{"formula": "oxygen vacancy in low-density amorphous InGaZnO4 (4.75 g/cm³)", "case": "avg. over O sites with 2 O–In, 1 O–Ga and 1 O–Zn bonds", "xc": "DFT-r2SCAN", "remark": "a learned potential made the glass; not checked against measurements", "site energy relative to the O-site mean in charge state +2 [eV]": 0.02}
{"formula": "interstitial H in amorphous In-Ga-Zn oxide (In:Ga:Zn = 1:4:1)", "case": "mean over O sites bonded to 2 In + 2 Ga", "xc": "DFT-r2SCAN", "remark": "a learned potential made the glass; not checked against measurements", "site energy relative to the O-site mean in charge state +1 [eV]": 0.27}
{"formula": "interstitial H in a non-crystalline In-Ga-Zn mixed oxide (In:Ga:Zn = 5:1:6 by moles of metal)", "case": "averaged over O sites with 2 In + 2 Zn neighbours", "xc": "DFT-r2SCAN", "remark": "a learned potential made the glass; not checked against measurements", "site energy relative to the O-site mean in charge state +1 [eV]": -0.02}
{"formula": "interstitial H in a non-crystalline In-Ga-Zn mixed oxide (In:Ga:Zn = 2:1:2 by moles of metal)", "case": "averaged over O sites with 1 In + 3 Zn neighbours", "xc": "DFT-r2SCAN", "remark": "a learned potential made the glass; not checked against measurements", "site energy relative to the O-site mean in charge state +1 [eV]": -0.15}